Formula	Space group	Case	Functional	Result
orthorhombic La2O5Ti(0 1 0) surface	-	-	r2SCAN+U	specific surface energy 0.86 J/m²
Ca3Ga3Ge2O14Sb	P321	-	G0W0 with spin-orbit coupling	calculated band-gap energy 5.90 eV
BiI30IrSb4Sc4	P1	-	hybrid DFT (HSE06)	calculated band-gap energy 2.76 eV
Ag15Al16BiS24Te8	P1	without spin polarization	r2SCANh	calculated density 4.47 g/cm^3
Tl13Sb5O2	P-1	-	DFT (r2SCAN)	bulk modulus B 17 GPa
Bi12Ca2S14Se7	R-3	-	r2SCAN+rVV10	formation energy per atom -0.57 eV/atom
CoNi7Si8(0 2 -1) surface	P-1	without spin polarization	DFT (r2SCAN)	work function φ 4.97 eV
ErBO3	R-3c	-	DFT (r2SCAN)	formation energy per atom -3.38 eV/atom
Ca3Y2Ti3O12	Ia-3d	-	DFT (r2SCAN)	magnetization M 0.00 μ_B/atom
KNdTe2	R-3m	-	DFT (r2SCAN)	bulk modulus B 28 GPa
Gd6O(CO3)6(OH)4	P3	-	DFT (r2SCAN)	V/N 10.4 Å^3/atom
IRuSb	P213	-	r2SCAN+rVV10	formation energy per atom -0.08 eV/atom